Calculated properties

alpha-quartz SiO2 (space group P3_221), N_i, net spin 1 μB at charge -2 and 0 μB at charge -3, in a metastable form at charge -3 | HSE06 (remark: one charge is never the lowest (negative U); an unsure charge correction; one vibration describes it poorly; such values missed their lab check) | Huang Rhys factor (charge -2, from the geometry of charge -3) 89 | effective phonon energy (charge -2, along the -2/-3 configuration coordinate) 21 meV | Huang Rhys factor (charge -3, from the geometry of charge -2) 66 | effective phonon energy (charge -3, along the -2/-3 configuration coordinate) 30 meV | emission width at 0 K (hole capture at charge -3) 0.54 eV
aqueous cleavage of the Ge-O bond of Ge(OH)3-OSiH3 (a cluster model of SiGe's oxide) by NH2OH (by its O), 3 further explicit waters, etchant at 1 mol/L, associative path | PBE0-D3(BJ)/SMD//B3LYP-D4 (remark: this method missed its lab check; the change with temperature is unreliable) | log10 of the Eyring rate per bond in s⁻¹ (80 °C, 1 mol/L of etchant) 2.6
bare (110) face of RuAl, surface Ru atom (bonded to 6 Al and 4 Ru, and to C of the adsorbate; 0.1 Å above the adsorbate-free surface's top heavy atom) beside reacted SiMe3(OMe) (split into C3H9OSi (on Al and Ru) and CH3 (on Al and Ru)), coverage 1.00 per nm² | PBEsol ΔSCF on r²SCAN+rVV10 geometries (remark: its lab check passed, but had no case like this; other products may be lower) | core-level Ru 3d5/2 binding-energy shift (relative to the substrate's own line) 0.12 eV
monoclinic HfO2 (space group P2_1/c), Ti_i, charge +1, spin 1/2, about Ci symmetry, nucleus: Hf with 7 O at 2.05 to 2.24 Å, 2.96 Å from the atom with the most spin, mean of 2 alike | DD-PBE0 on HSE06 geometries | net spin on the atom (in its Voronoi cell) 0.043 electrons
the reaction MoO2NCl* + H* → MoO2N* + HCl* on Mo/N-terminated β-Mo2N(001) | rev-vdW-DF2 (remark: this method missed its lab check; the program warned about an electronic state; only an estimate, as no saddle converged) | activation barrier from the separately adsorbed reactants 1.80 eV
Al-doped Ir(111) (one substitutional dopant, site 2.2 Å below the surface) | rev-vdW-DF2 | height of Al above the clean surface's top atoms -2.16 Å | displacement of Al from the lattice site 0.02 Å | distance from Al to the nearest Ir 2.65 Å | Bader charge of Al 2.19 e | largest displacement of a host atom 0.04 Å
pair of neutral O and Rb atoms in vacuum, lowest electronic state found, positive if the Rb end is positive | scalar-relativistic r²SCAN | dipole moment (1 Å apart) 1.25 D | dipole moment (1.1 Å apart) 1.33 D | dipole moment (1.2 Å apart) 1.25 D | dipole moment (1.3 Å apart) 1.49 D | dipole moment (1.4 Å apart) 2.19 D | dipole moment (1.5 Å apart) 3.06 D
solid Hf2(C5H12N3)6Cl2 (C5H12N3 has SMILES CN(C)C(=[N-])N(C)C), molecular crystal, space group P-1, 1 formula unit per primitive cell | rev-vdW-DF2 | density 1.639 g/cm³
Co(CO)2⁺ + H + 2e⁻ channel in electron ionization of gaseous CoH(CO)2 | PBE0-D3(BJ)//ωB97X-D3(BJ) (remark: not checked against measurements) | thermochemical threshold energy at 0 K 9.01 eV
the gas-phase dissociative ionization e⁻ + ZrF4(NCMe) → ZrF3(NCMe) + F⁺ + 2 e⁻, NCMe: acetonitrile | PBE0-D3(BJ)//ωB97X-D3(BJ) (remark: not checked against measurements) | thermochemical threshold energy at 0 K 23.98 eV
gaseous B2(OH)4, name: tetrahydroxydiboron | ωB97M-V//ωB97X-D3(BJ) (remark: the ion is at best metastable) | change in the cation's energy on relaxing from the neutral's geometry -1.27 eV
amorphous phase of In-Ga-Zn-O with 1:3:6 cation stoichiometry, O atom (neighbours Ga at 1.87 Å (which has 4 O), Zn at 1.95 Å (4 O), Zn at 2.10 Å (4 O), Zn at 2.11 Å (4 O)), defect-free, quenched sample 4, 1 eV broadening, energy scale calibrated to ZnO's measured peak | r²SCAN with a full core hole (remark: such values missed their lab check; a learned potential made the glass) | onset of the O K-edge absorption (where the cross-section reaches 0.25 Mb) 532.39 eV | centroid of the O K-edge absorption (over 528 to 548 eV) 538.74 eV | peak energy of the O K-edge absorption (1st of 4 peaks) 534.8 eV | peak energy of the O K-edge absorption (2nd of 4 peaks) 538.3 eV | peak energy of the O K-edge absorption (3rd of 4 peaks) 542.2 eV | peak energy of the O K-edge absorption (4th of 4 peaks) 544.6 eV
InP (space group F-43m), ordered alloy formed by replacing 1 out of every 8 P atoms with C, neutral In8P7C cell of symmetry F-43m, in tension along [111], other stresses relaxed | PBEsol (remark: not checked against measurements; earlier instabilities weren't tested) | ideal tensile strength (first peak of the true stress) 12.1 GPa | engineering tensile strain at the peak stress 15.6 % | change in the ideal tensile strength from the pure host's -3.7 %
Zn-site Al with added H close to the a-HfO2/a-InGaZn4O7 interface, 6.8 Å into the amorphous InGaZn4O7 from interface 1 | HSE06 (remark: one site in one model; shallow levels aren't counted) | stable charge across the gap of amorphous InGaZn4O7 2 e
RuO(dmpd) adsorbed on Ru(10-11), dmpd: 2,4-dimethylpentadienyl | optB88-vdW//rev-vdW-DF2 (remark: the same calculation in rev-vdW-DF2 missed its lab check) | formation energy (against Ru(s), CH4(g), H2O(g) and H2(g)) 4.31 eV
Si–Ge oxidation by H2O2(aq) in SiGe modeled as the SiH(GeH3)(OH)-GeH3 cluster, 3 further explicit waters, etchant at 1 mol/L, multistep oxidation | ωB97M-V/SMD//B3LYP-D4 (remark: this method missed its lab check; the change with temperature is unreliable; ωB97M-V's barriers for Ge and SiGe are far above those from measured etch rates) | Gibbs energy barrier at 80 °C (largest rise from the reactants or any minimum reached first) 102.0 kJ/mol | log10 of the Eyring rate per bond in s⁻¹ (80 °C, 1 mol/L of etchant) -2.2